First-principles data

According to r2SCAN+rVV10, a-Ge₃₃Se₆Te₆₁ (remark: a learned potential made the glass) has a density of 5.299 g/cm³, a Young's modulus of 21.7 GPa, a mean coordination of 2.71, a mean bond length of 2.655 Å and a formation energy of 0.0389 eV/atom.
According to r2SCAN+rVV10, a-Hf₀.₅₈Y₀.₃₆Al₀.₀₆O₁.₇₉ (remark: a learned potential made the glass) has a density of 7.704 g/cm³, a Young's modulus of 131 GPa, a mean coordination of the cations of 6.36, a mean bond length of 2.170 Å and a formation energy of -3.77 eV/atom.
At the r2SCAN+rVV10 level, amorphous Hf61Si39 oxide (remark: a learned potential made the glass) shows a density of 6.662 g/cm³, a Young's modulus of 116 GPa, a mean coordination of the cations of 5.38, a mean bond length of 1.963 Å and a formation energy of -3.40 eV/atom.
At the r2SCAN+rVV10 level, a-As₂₆Sb₄₀Se₃₄ (remark: a learned potential made the glass) shows a density of 5.446 g/cm³, a Young's modulus of 26.7 GPa, a mean coordination of 2.81, a mean bond length of 2.659 Å and a formation energy of -0.0344 eV/atom.